Simulation summary

At the DFT (LDA) level, AlMnRuTa in F-43m, no. 216 (-1.5% (001) biaxial strain) shows a N(E) within ~0.2 eV of E<sub>F</sub> of 0.892 states/eV per atom, a mean Fermi speed of 2.465 10⁵ m/s, a spin polarization near E<sub>F</sub> of -47.58 %, a largest single-site spin moment (m<sub>max</sub>) of 0.644 μB, a strain energy of 7.719 meV atom⁻¹ and a mean in-plane normal stress in the tension-positive convention of -6.009 GPa. According to DFT (LDA), AlRu<sub>2</sub>Ti in P4/mmm, no. 123 has a N(E) within ~0.2 eV of E<sub>F</sub> of 0.610 states/eV per atom and a mean Fermi speed of 3.962 10⁵ m/s. According to DFT (LDA), CeOPRu in P4/nmm, no. 129 (pressure: 15 GPa) (remark: doubtful: the average over energy may be far from the value at the Fermi level itself, and can even change the other way) has a N(E) within ~0.2 eV of E<sub>F</sub> of 0.918 states/eV per atom and a spin polarization near E<sub>F</sub> of 13.52 %. At the DFT-PBE level, Ni2Al5 in R-3m (-0.8% biaxial strain in the (0001) plane) shows a N(E) within ~0.2 eV of E<sub>F</sub> of 0.375 states/eV per atom. According to DFT-PBE, HfZr3N4 in Pm-3m has a N(E) within ~0.2 eV of E<sub>F</sub> of 0.324 states/eV per atom. At the GFN1-xTB (tight binding) level, Se<sub>4</sub>TiZr in I-4m2, no. 119 (biaxially strained by +4.5% in the (001) plane, cell otherwise fixed) shows a N(E) within ~0.2 eV of E<sub>F</sub> of 0.569 states/eV per atom, a strain energy of 49.61 meV atom⁻¹ and a mean in-plane normal stress in the tension-positive convention of 6.523 GPa. At the DFT (LDA) level, SSeV in P3m1, no. 156 (remark: doubtful) shows a N(E) within ~0.2 eV of E<sub>F</sub> of 0.770 states/eV per atom and a largest single-site spin moment (m<sub>max</sub>) of 0.062 μB. At the DFT-PBEsol level, Pt4AgCuIn2 in P4/mmm (-4.5% uniaxial strain along [110]) shows a N(E) within ~0.2 eV of E<sub>F</sub> of 0.253 states/eV per atom. At the DFT-PBE level, C16 NiZr<sub>2</sub> in I4/mcm, no. 140 (+1.6% (001) biaxial strain) shows a N(E) within ~0.2 eV of E<sub>F</sub> of 1.147 states/eV per atom, a strain energy of 5.638 meV atom⁻¹ and a mean in-plane normal stress in the tension-positive convention of 2.873 GPa. At the r2SCAN+rVV10 level, HfVO4 in I-4m2 (started as I-4m2) shows a N(E) within ~0.2 eV of E<sub>F</sub> of 0.559 states/eV per atom, a spin polarization near E<sub>F</sub> of 100 % and a largest single-site spin moment (m<sub>max</sub>) of 1.077 μB. At the DFT (r2SCAN) level, CMo<sub>2</sub>N<sub>3</sub>Ti<sub>2</sub> in Imm2, no. 44 (strained +6.75% in shear between [001] and [100]) shows a N(E) within ~0.2 eV of E<sub>F</sub> of 0.359 states/eV per atom, a strain energy of 25.73 meV atom⁻¹ and a shearing stress (τ) of 12.31 GPa. At the LDA (VWN) level, Cr2FeRuN in P4/mmm (at 4.5 GPa) shows a N(E) within ~0.2 eV of E<sub>F</sub> of 1.167 states/eV per atom.